DFT results

formula & system & method & remark & classical thermal barrier for hole capture from the 1D configuration-coordinate model, starting charge state +2 [eV] & Marcus barrier height for hole trapping at the defect with charge +2 [eV] \\
\hline
m-HfO$_2$ & N incorporated on the O sublattice next to interstitial H (N$_{O}$–H$_{i}$), 3-coordinate O site, mean O–Hf bond length 2.08 Å, spin-only moments 1 μB (charge +3) and 0 μB (charge +2), charge +3 in a higher-lying local minimum & HISS & it has rearranged away from the named sites; one charge is never the lowest (negative U); the pair isn't bound at some charges; the host also self-traps holes; such barriers missed their lab check, and real ones can be far lower & 0.05 & 0.05 \\